Simulation summary

| Formula | System | Functional | Remark | ⁶⁷Zn NQCC (C_Q) [MHz] |
|---|---|---|---|---|
| low-density a-InGaZnO4 (ρ = 4.75 g/cm³) | Zn atom (bonded to 4 O; 3.81 Å from the defect) at interstitial H (charge +1; as a hydroxyl; nearest metals Zn at 2.3 Å, Zn at 2.4 Å, In at 2.6 Å, Zn at 2.7 Å and Ga at 2.9 Å) | HSE06 on r²SCAN geometries | such values missed their lab check; a learned potential made the glass; the sign means little, as η is near 1 | 27.7 |